BaEu4Na (space group P4/mmm) / r2SCAN / transverse speed of sound in a polycrystal 1.231 km/s / elastic Debye temperature 113.6 K
FeCo4Mn (space group P3m1) / TASK / net magnetic moment 2.31 μB/atom
YScAs2 (space group R-3m), on the lattice of YScSb2 / r2SCAN / density of states within about 0.2 eV of the Fermi level 0.064 states/eV per atom
NaAlSe2 (space group C2/c), +1.6% biaxial strain in the (001) plane / HSE06 / volume 26.3 Å³/atom
GaAlPSb (space group P-4m2), at 4.5 GPa / PET-MAD-S 1.6+D3(BJ) (machine-learned potential) / mean lattice thermal conductivity at 300 K 22.39 W/(m K) / lattice thermal conductivity across the c axis at 300 K 25.25 W/(m K) / lattice thermal conductivity along the c axis at 300 K 16.68 W/(m K) / mean lattice thermal conductivity at 300 K with a single isotope of each element 22.92 W/(m K)
Na3HF2 (space group P-3m1) / LDA (remark: without LO-TO splitting) / highest zone-center phonon frequency 909 cm-1
B-type yttrium sesquioxide, +1.12% shear strain between [100] and [010] / PBEsol / energy relative to the unstrained cell 0.511 meV/atom / shear stress 1.084 GPa
Cs3La3S3Te2Se (space group Cm) / r2SCAN (remark: doubtful) / mean electron effective mass 0.60 m_e